First-principles data

DFT (r2SCAN) run on Sc3SeS2 (space group Immm, No. 71) finished: mass per unit volume = 4.14 g/cm3, formation energy with respect to competing phases = 53 meV atom⁻¹, cohesive energy = 5.42 eV atom⁻¹, total DOS at the Fermi energy = 0.53 per eV per atom
DFT (r2SCAN) run on CdNa (space group Fd-3m, No. 227) finished: mass per unit volume = 4.69 g/cm3, formation energy with respect to competing phases = 10 meV atom⁻¹, cohesive energy = 1.18 eV atom⁻¹, total DOS at the Fermi energy = 0.40 per eV per atom
r2SCAN+U run on LaMoO4 (space group C2/c) finished: mass per unit volume = 6.01 g/cm3, formation energy with respect to competing phases = 10 meV atom⁻¹
DFT (r2SCAN) run on Bi9Ba11O30 (space group P-1, No. 2) finished: mass per unit volume = 7.67 g/cm3, formation energy with respect to competing phases = 3 meV atom⁻¹, cohesive energy = 4.60 eV atom⁻¹, total DOS at the Fermi energy = 0.14 per eV per atom